Calculated properties

When MgSiO3 in Pbcn is calculated with diffusion Monte Carlo on cohesion (with LDA's fixed nodes), the diffusion Monte Carlo cohesive energy is 6.07 eV atom⁻¹. When Ca10Si3O12(SO4)3F2 in P-6 is calculated with diffusion Monte Carlo on cohesion (with LDA's fixed nodes), the diffusion Monte Carlo cohesive energy is 5.59 eV atom⁻¹. When ordered MgTe$_{0.25}$Se$_{0.75}$ in R$\bar{3}$m is calculated with diffusion Monte Carlo on cohesion (with LDA's fixed nodes), the diffusion Monte Carlo cohesive energy is 3.42 eV atom⁻¹. We ran diffusion Monte Carlo on cohesion (with LDA's fixed nodes) on Ba$_8$H$_2$OSb$_4$ in I4/mmm and found that its diffusion Monte Carlo cohesive energy is 3.56 eV atom⁻¹. When calcite-type ScBO3 in R-3c is calculated with diffusion Monte Carlo on cohesion (with LDA's fixed nodes), the diffusion Monte Carlo cohesive energy is 6.96 eV atom⁻¹. When P$_2$Se$_6$Zr in R3 is calculated with diffusion Monte Carlo on cohesion (with LDA's fixed nodes), the diffusion Monte Carlo cohesive energy is 3.692 eV atom⁻¹. We ran diffusion Monte Carlo on cohesion (with LDA's fixed nodes) on AlSiCN in Pmn21 and found that its diffusion Monte Carlo cohesive energy is 6.10 eV atom⁻¹. When BaZrSi3O9 in P-6c2 is calculated with diffusion Monte Carlo on cohesion (with LDA's fixed nodes), the diffusion Monte Carlo cohesive energy is 6.70 eV atom⁻¹.